crystal & case & theory & remark & shortest cell edge in the pseudocubic setting [angstrom] & intermediate pseudocubic lattice parameter [angstrom] & pseudocubic long-axis length [angstrom] \\
\hline
antipolar orthorhombic (Pbca) ZrO2 with Sr on 3.12% of the cation sites, compensating vacancies on 1.56% of the O sites and uncompensated vacancies on 3.12% of the O sites & stress-free, one quasi-random Zr31SrO61 cell & DFT-LDA & not checked against measurements & 4.987 & 5.041 & 5.210 \\
P42/nmc tetragonal HfO₂ containing 9.38% aluminum and 9.38% phosphorus on the metal sites & stress-free, one quasi-random Hf26Al3P3O64 cell & DFT (PBEsol) & not checked against measurements; the tetragonal cell is distorted, and is tetragonal only on average & 5.022 & 5.051 & 5.137 \\
Ge-doped t-Hf₀.₇₅Zr₀.₂₅O₂ (P42/nmc, 6.25% Ge on cation sites) & stress-free, one quasi-random Hf23Zr7Ge2O64 cell & HSE06 hybrid DFT & not checked against measurements; the tetragonal cell is distorted, and is tetragonal only on average & 5.054 & 5.062 & 5.208 \\
antipolar Pbca-HfO₂ with 6.25% of the host cations replaced by scandium and 1.56% of the oxygen sites left vacant to compensate & clamped to the polar phase's (111) plane at -1% biaxial strain, in its own lowest orientation, one quasi-random Hf30Sc2O63 cell & DFT-LDA & not checked against measurements & 4.940 & 4.992 & 5.160 \\
antipolar orthorhombic (Pbca) Hf0.5Zr0.5O2 with Ca on 6.25% of the cation sites and compensating vacancies on 3.12% of the O sites & clamped to the polar phase's (111) plane at 0% biaxial strain, in its own lowest orientation, one quasi-random Hf15Zr15Ca2O62 cell & r2SCAN+rVV10 & not checked against measurements & 5.022 & 5.107 & 5.259 \\
monoclinic Hf₀.₂₅Zr₀.₇₅O₂, space group P21/c, with Si substituted on 6.25% of the cation sublattice & stress-free, one quasi-random Zr23Hf7Si2O64 cell & DFT-LDA & not checked against measurements & 5.098 & 5.106 & 5.292 \\
P42/nmc tetragonal Hf₀.₅Zr₀.₅O₂ containing 6.25% gallium and 6.25% phosphorus on the metal sites & stress-free, one quasi-random Hf14Zr14Ga2P2O64 cell & DFT (PBEsol) & not checked against measurements; the tetragonal cell is distorted, and is tetragonal only on average & 5.039 & 5.069 & 5.190 \\
Al,Cl-codoped monoclinic Hf₀.₅Zr₀.₅O₂ (P21/c) with Al on 6.25% of cation sites and Cl on 3.12% of anion sites & stress-free, one quasi-random Hf15Zr15Al2O62Cl2 cell & DFT (PBEsol) & not checked against measurements & 5.124 & 5.177 & 5.325 \\
P42/nmc tetragonal HfO₂ containing 3.12% strontium and 3.12% molybdenum on the metal sites & stress-free, one quasi-random Hf30SrMoO64 cell & DFT (PBEsol) & not checked against measurements; the tetragonal cell is distorted, and is tetragonal only on average & 5.067 & 5.076 & 5.198 \\
antipolar Pbca-HfO₂ with 6.25% of the host cations replaced by lanthanum and 1.56% of the oxygen sites left vacant to compensate & clamped to the polar phase's (001) plane at -1% biaxial strain, in its own lowest orientation, one quasi-random Hf30La2O63 cell & DFT-LDA & not checked against measurements & 4.953 & 5.071 & 5.159 \\
non-polar orthorhombic (Pbcn) HfO2 with Al on 12.5% of the cation sites and compensating vacancies on 3.12% of the O sites & clamped to the polar phase's (001) plane at 0% biaxial strain, in its own lowest orientation, one quasi-random Hf28Al4O62 cell & r2SCAN+rVV10 & not checked against measurements & 4.973 & 5.248 & 5.525 \\
polar Pca2₁ Hf₀.₅Zr₀.₅O₂ containing Ga on 12.5% of cation sites together with compensating O-site vacancies on 3.12% of O sites & clamped to the polar phase's (111) plane at -2% biaxial strain, in its own lowest orientation, one quasi-random Hf14Zr14Ga4O62 cell & r2SCAN+rVV10 & not checked against measurements; the best-oriented polar phase is strongly distorted & 4.998 & 5.042 & 5.214 \\